Calculated properties

Formula, Symmetry, System, Method, Remark, Result
PtAl2, Fm-3m, "fluorite-type structure, in shear on (111) along [11-2], other stresses relaxed", DFT-r2SCAN, past the first instability in r2SCAN, stiffness of the softest long-wavelength acoustic mode at a shear strain of 17.5% -2.5 GPa; stiffness of the softest long-wavelength acoustic mode at a shear strain of 21% -15.1 GPa; stiffness of the softest long-wavelength acoustic mode at a shear strain of 31.5% -13.4 GPa
tungsten carbide (WC), P6̄m2, "isostructural with WC, tensile axis [0001], superposed isotropic tensile stress held at 2 GPa, remaining stresses relaxed, stress and strain with respect to the hydrostatically expanded crystal", DFT-r2SCAN, past the first instability in r2SCAN, smallest Christoffel matrix eigenvalue ρv² over all directions at 12.5% tensile strain 158.9 GPa; smallest Christoffel matrix eigenvalue ρv² over all directions at 15% tensile strain 124.1 GPa; smallest Christoffel matrix eigenvalue ρv² over all directions at 22.5% tensile strain 45.7 GPa